When a surface Ti atom (bonded to 5 O, and to N of the adsorbate; 1.0 Å below the adsorbate-free surface's top heavy atom) beside the adsorbed product of the step Hf(NMe2)4 → Hf(NMe2)3* + NMe2* on pristine rutile TiO2(110) (coverage 0.87 per nm²) is calculated with PBEsol ΔSCF on r²SCAN+rVV10 geometries (remark: its lab check passed, but had no case like this; its calibration, in a metal, may not carry over; the product may have lower forms; less sure, as electrons probably drifted into a level that the hole pulls down; less sure for a transition metal in a compound), the titanium 2p3/2 ionisation energy referred to the adsorbate-free surface's vacuum level after calibration against a single measured line is 463.00 eV.